Computed values

Task: estimate the DFT (r2SCAN) result for monoclinic In2 Y2 Zn1 (space group C2/m).
Answer: average volume per atom 24.7 Å3/atom